Fe₂Cu₃O₈ (R3m) by r2SCAN → V/N 10 Å³/atom